DFT results

Task: estimate the r2SCAN result for tetragonal N5 Nb4 (101) (#87) (N-terminated, with Nb beneath).
Answer: surface energy γ 1.9 J m-2

Task: estimate the r2SCAN result for a dilute Al solute in SrPtIn (Pnma) (remark: it replaces In).
Answer: ΔH_sol at saturation 0.25 eV and change in volume on solute incorporation -6.6 Å³ per solute atom

Task: estimate the r²SCAN+U+rVV10 result for Ca2MnI6 (R-3).
Answer: average volume per atom 38 Å^3/atom

Q: What does r²SCAN with HSE06 band edges give for a Sb antisite on the La site (SbLa) in monoclinic lanthanum orthoantimonate (#14) (in the growth that favours it most) (remark: further charges may be stable)?
A: The formation energy at the VBM for charge state +2 is -3.63 eV, the formation energy at the VBM for charge state +1 is -1.17 eV and the formation energy at the VBM for charge state 0 is 0.65 eV.

Q: What does HSE06 give for triclinic C28H26Mn2N4O10 (011) (#2) (terminated by H (out of CH), with 2 H (out of C3H3O), 2 H, a half layer of C, C3HO (out of C3H3O), H, C (out of CH) and CHNO beneath, from the bulk band edges)?
A: The electron affinity is 2.5 eV.

Task: estimate the r²SCAN with HSE06 band edges result for Te on Na's site in Na2Te2O5 (C2/c) (site 8f at 0.17 0.01 0.71) (remark: further charges may be stable).
Answer: FWHM at 300 K of the luminescence from hole capture by a centre of charge -1 0.57 eV

Task: estimate the r2SCAN result for a random substitutional alloy of Ta1.5Nb1.5Sn (#223).
Answer: average volume per atom 19 Å^3/atom

Q: What does r2SCAN give for monoclinic Sc1 Se2 (201) (#12) (Se-terminated, with Se and Sc beneath)?
A: The surface energy γ is 0.5 J m-2.

Task: estimate the r2SCAN result for tetragonal Ge2 Ho1 Pd2 (101) (#139) (Pd-terminated, with Ge beneath).
Answer: workfunction 4.8 eV

Task: estimate the r²SCAN+U result for monoclinic Mg1 Mn1 O6 Si2 (110) (#15) (O-terminated, with Mn beneath).
Answer: surface energy γ 0.9 J m-2

Q: What does HSE06 give for orthorhombic Ba1 Ca1 Mn1 Te3 (130) (#63) (Mn-terminated, with Ba beneath, from the bulk band edges)?
A: The electron affinity is 2.6 eV.

Task: estimate the r²SCAN+rVV10 with HSE06 band edges result for Al vacancy in Al2TeSe2 (I41md).
Answer: E(0/1+) - E_VBM 0.60 eV, E_CBM - E(0/1+) 2.68 eV, E(1−/0) - E_VBM 0.88 eV, E_CBM - E(1−/0) 2.41 eV, E(3−/1−) - E_VBM 1.76 eV and E_CBM - E(3−/1−) 1.52 eV

Q: What does HSE06 give for a random substitutional alloy of (InxGa1−x)2O3 (x = 0.104) (#167)?
A: The calculated band gap E_g is 4.2 eV.

Q: What does r2SCAN give for triclinic Cu6 La4 Mn1 S10 (01-1) (#2) (Cu-terminated, with S beneath)?
A: The surface energy γ is 0.5 J m-2.

Q: What does r2SCAN give for the (110) surface of Ba2InNbO6 (Fm-3m) (ending in 2 O over Ba2InNbO2, from the bulk band edges)?
A: The ionization potential (IP) is 6.3 eV.

Task: estimate the HSE06 on a learned potential's paths result for Ba migration by the interstitial mechanism in BaSnSi3O9 (P-6c2) (charge: 2, path: the easiest).
Answer: migration energy 2.81 eV